DFT results

At the ωB97M-V/C-PCM//B3LYP-D4 level, the aqueous cleavage of the Si-H bond of Si-H on the dimer of a nine-atom cage cut from Si(100) and capped with H (a cluster model of silicon) by HF2⁻ with NH4⁺ (with 3 extra water molecules treated explicitly, 1 mol L⁻¹ preassembled etchant, via an associative pathway) (remark: this method missed its lab check; the change with temperature is unreliable) shows a log₁₀(k<sub>TST</sub>/s⁻¹) per bond (80 °C, [preassociated etchant] = 1 M) of -6.6. At the r²SCAN level, non-polar orthorhombic (Pbcn) ZrO2 with S on 6.25% of the anion sites (fully relaxed Zr<sub>32</sub>O<sub>60</sub>S<sub>4</sub> supercell) (remark: not checked against measurements) shows a shortest edge length of the pseudo-cubic unit cell of 5.080 angstrom, a pseudocubic lattice parameter b<sub>pc</sub>, with a<sub>pc</sub> ≤ b<sub>pc</sub> ≤ c<sub>pc</sub> of 5.280 angstrom and a longest cell edge in the pseudocubic setting of 5.720 angstrom. At the r²SCAN on HSE06 geometries level, the complex formed by the hydrogen interstitial and silicon at the aluminum position in theta-alumina (charge +1, spin 1/2, on the Al site with 4 O at a mean 1.77 Å, about C1 symmetry, nucleus: O with 3 Al at 1.76 to 1.86 Å, 2.27 Å from the atom with the most spin) (remark: this charge is never the stable one) shows a ¹⁷O quadrupolar coupling constant C<sub>Q</sub> of 2.84 MHz and a Voronoi atomic spin population ρ of 0.031 electrons. According to ωB97X-D3(BJ), gas-phase ligand exchange between Hf(C<sub>2</sub>H<sub>5</sub>)<sub>2</sub>F<sub>2</sub> and Zn(C<sub>2</sub>H<sub>5</sub>)<sub>2</sub> to form Hf(C<sub>2</sub>H<sub>5</sub>)<sub>3</sub>F and Zn(C<sub>2</sub>H<sub>5</sub>)F has a ΔS of reaction at 1 bar and 298 K of -14.0 J/(mol K) and a ZPE correction to ΔH<sub>rxn</sub> of -1.8 kJ mol⁻¹. At the LAK on r²SCAN geometries level, an O atom (bonded to 4 In; 3.20 Å from the defect) at interstitial H (charge -1; as a hydroxyl; nearest metals In at 2.5 Å, Ga at 2.6 Å, In at 2.6 Å, In at 2.7 Å and In at 3.3 Å) in amorphous In-Ga oxide (In:Ga = 2:1) (remark: such values missed their lab check; a learned potential made the glass; metals trap two of the electrons, and in HSE06 such forms are almost never as stable as charge +1) shows a ¹⁷O quadrupole coupling C_Q (eQV_zz/h) of 4.24 MHz. According to r²SCAN ΔSCF on r²SCAN+rVV10 geometries, a Cl atom (bonded to 3 Y of the surface) of reacted HfCl4 (split into Cl3Hf (on O and Y) and Cl (on Y)) on surface-hydroxylated bixbyite-structured Y<sub>2</sub>O<sub>3</sub>(111) bearing 3.1 bridge-bonded OH per nm² (surface concentration Γ = 0.52 nm⁻²) (remark: not checked against measurements; other products may be lower) has a Cl 2p3/2 core-level shift (CLS) from the line of Cl bound to Hf in gas-phase HfCl<sub>4</sub> of -4.10 eV, an initial-state term of ΔE<sub>B</sub>(Cl 2p3/2) relative to Cl attached to Hf in HfCl<sub>4</sub> gas of -2.98 eV and a final-state contribution to the Cl 2p3/2 core-level shift relative to Cl bonded to Hf in gas-phase HfCl<sub>4</sub> of -1.12 eV. According to GGA-PBEsol, amorphous solid Co<sub>50</sub>Ti<sub>50</sub> (melt-quenched, ferromagnetic initial moments) (remark: a learned potential made the glass) has a typical nearest-neighbor distance r<sub>NN</sub> among Co atoms of 2.43 angstrom, a Co-to-closest-Ti separation (typ.) of 2.34 angstrom and a typical nearest-neighbor distance r<sub>NN</sub> among Ti atoms of 2.76 angstrom. At the HSE06 ΔSCF on r²SCAN+rVV10 geometries level, a C atom (in C6H18HfN3; bonded to 3 H and N; C-N 1.47 Å) of the adsorbed product of the step O-H* + Hf(NMe2)4 → O-Hf(NMe2)3* + HNMe2 on a-InGaZnO<sub>4</sub> (6.9 OH/nm²) (surface concentration Γ = 0.86 nm⁻²) (remark: not checked against measurements; one small patch, and a learned potential made the glass; the surface is metastable, as it has a lower form; the product may have lower forms) shows a core-level C 1s binding-energy shift relative to C bonded to 3 H and N in gaseous Hf(NMe2)4, a mean over 8 such atoms of -0.07 eV. At the r²SCAN+rVV10 level, SiH<sub>2</sub>I<sub>2</sub>/Pd(111), clean surface (coverage 0.95 per nm², reacted: split into SiH (on Pd), H (on Pd) and 2 × I (on Pd), 1 Si-H and 2 I-Si bonds opened) shows a nonlocal correlation contribution to the adsorption energy (dispersion) of -0.82 eV. At the r²SCAN ΔSCF on r²SCAN+rVV10 geometries level, an N atom (in C7H11HfN; bonded to 2 C and Hf, and to Hf of the surface) of the adsorbed product of the step O-H* + O-Hf(C5H5)(NMe2)2* → (O)2Hf(C5H5)(NMe2)* + HNMe2 (earlier: HfCp(NMe2)3 binds at O-H and loses NMe2 as HNMe2) on amorphous HfO2 with 6.7 OH per nm² (coverage 0.84 per nm²) (remark: its lab check passed, but had no case like this; one small patch, and a learned potential made the glass; the product may have lower forms) shows a N 1s BE (vs. E<sub>vac</sub> of the adsorbate-free surface, one-point calibration to experiment) of 402.46 eV. According to LAK ΔSCF on r²SCAN geometries, a Ga atom (neighbours O at 1.88, 1.89, 1.91 and 2.34 Å; H at 1.58 Å; nearest metal Zn at 2.75 Å; 1.58 Å from the defect) at interstitial H (charge -1; as H on metal; nearest metals Ga at 1.6 Å, Zn at 1.9 Å, Ga at 3.0 Å, Ga at 3.3 Å and Ga at 3.6 Å) in amorphous Ga-Zn-O with Ga:Zn = 2:1 (remark: not checked against measurements; a learned potential made the glass; usually not the lowest form at this charge; includes a lasting rearrangement of the glass; without the cell's charged background, about 0.2 eV higher per unit of positive charge) has a Ga 2p XPS binding energy shift vs. the mean over Ga atoms in the defect-free film of 0.04 eV. According to LAK on r²SCAN geometries, an O atom (bonded to 3 In and 1 Zn; 3.16 Å from the defect) at an O vacancy holding two H (charge 0; as two H on metals; the missing O was bonded to 1 In and 2 Zn; nearest metals Zn at 2.0 Å, In at 2.1 Å, Zn at 2.3 Å, In at 3.4 Å and In at 3.4 Å) in amorphous In-Zn-O with In:Zn = 2:1 (remark: such values missed their lab check; a learned potential made the glass) has a ¹⁷O quadrupole coupling C_Q (eQV_zz/h) of 2.80 MHz. At the ωB97X-D3(BJ) level, gaseous Mg(NHMe)(NEtMe)⁺ (doublet, cation of: (ethylmethylamido)(methylamido)magnesium) shows a net atomic charge of magnesium in the Hirshfeld scheme of 0.75 e, a Hirshfeld charge of the NHMe ligand of -0.27 e, a Hirshfeld charge on the NEtMe ligand of 0.52 e, a Hirshfeld spin population ρ<sub>spin</sub>(Mg) of 0.03, a Hirshfeld spin population of the NHMe ligand of 0.01 and a spin population on the NMeEt fragment from Hirshfeld analysis of 0.96. At the DD-PBE0 level, fluorine substituting for oxygen in amorphous indium gallium oxide with In:Ga = 1:1 (oxygen position formerly bound to one gallium (1.83 Å) and two indium atoms (2.09, 2.10 Å)) (remark: a learned potential made the glass; not checked against measurements; one site in one model; one of its charges may have a lower form; the ion has left its site, so it's more like an interstitial near a neutral vacancy; includes a lasting rearrangement of the glass) shows a transition level (1+/1−) below E<sub>c</sub> of -0.47 eV. According to HSE, Ge on Se's site in MgZnSe2 in P-4m2 (an ordered alloy) (remark: the host's gap may be too narrow) has an acceptor level (0/1−) above E<sub>v</sub> of 1.91 eV and an acceptor level (0/1−) below E<sub>c</sub> of 1.03 eV. According to rev-vdW-DF2 on r²SCAN+rVV10 geometries, lone Y atom on a free-standing 1H-MoS<sub>2</sub> sheet, one layer thick, with Re substituting for one Mo (remark: the same calculation in r2SCAN+rVV10 missed its lab check; a lower state that displaces an atom of the sheet isn't counted) has an E<sub>b</sub> at the lowest-energy site, relative to the free atom (positive = bound) of 3.12 eV and an energy of the lowest-energy site referenced to the adatom on the pristine sheet of -0.58 eV.